{"compound": "CrNb₄ZrN₆", "space_group": "P3m1", "method": "PET-OMat-S (machine-learned potential)", "energy of formation [eV/atom]": -0.99}
{"compound": "Ti₂ZrHf₃N₆", "space_group": "P-1", "method": "PET-OMat-S (machine-learned potential)", "energy of formation [eV/atom]": -1.78}
{"compound": "Co2ZrSn2", "space_group": "I4/mmm", "method": "DFT (r2SCAN)", "remark": "doubtful: it includes the strain energy of another functional's geometry", "energy of formation [eV/atom]": 0.08}
{"compound": "Sn₃ZrS₂Se₆", "space_group": "P3m1", "method": "PET-MAD-S 1.6 (machine-learned potential)", "remark": "doubtful: it includes the strain energy of another functional's geometry", "energy of formation [eV/atom]": -0.73}
{"compound": "W₂SnSiO₈", "space_group": "Imm2", "method": "LAK", "remark": "doubtful: it includes the strain energy of another functional's geometry", "energy of formation [eV/atom]": -2.02}
{"compound": "Pb3GeSe4", "system": "sheet", "method": "SevenNet-0 (machine-learned potential)", "energy of formation [eV/atom]": -0.26}
{"compound": "AlInSc₃N₅", "space_group": "Cm", "method": "PET-OMat-S (machine-learned potential)", "energy of formation [eV/atom]": -1.29}
{"compound": "MnMoP₂", "space_group": "P-3m1", "method": "revPBE", "remark": "doubtful: it includes the strain energy of another functional's geometry", "energy of formation [eV/atom]": -0.53}